[EV93] BeHgSiGeAs4 (space group I-4, No. 82), 3 + 3 superlattice: CBM effective mass = 0.29 m₀
[r²SCAN] SnSeS (space group I212121, No. 24), 1 + 1 superlattice: CBM effective mass = 0.31 m₀
[PBEsol] LiNbFePb (space group F-43m, No. 216): CBM effective mass = 0.46 m₀
[MS1] Pb2CdHgS3Se (space group R3m), 1 + 1 superlattice: CBM effective mass = 0.21 m₀
[AK13] Ag2ScAlO4 (space group P2/m), 3 + 3 superlattice: CBM effective mass = 0.60 m₀
[r²SCAN] ZnCdGa2O5 (space group R3m), 1 + 1 superlattice: CBM effective mass = 0.20 m₀
[mTASK] AuGaS2 (space group I-42d, No. 122): CBM effective mass = 0.12 m₀
[r²SCAN] CaMgPb2P4 (space group I-4), 3 + 3 superlattice: CBM effective mass = 0.18 m₀
[r²SCAN] Ag2AlFeCl6I2 (space group P1), 1 + 1 superlattice (remark: doubtful): CBM effective mass = 4.68 m₀
[SCAN+rVV10] ZnCd5SeSTe4 (space group P3m1, No. 156), 1 + 1 superlattice: CBM effective mass = 0.09 m₀
[PBEsol] MgZnC (space group F-43m, No. 216), 1 + 1 superlattice (remark: doubtful): CBM effective mass = 0.08 m₀
[HSE06] AlSiP (space group P3m1, No. 156): CBM effective mass = 0.33 m₀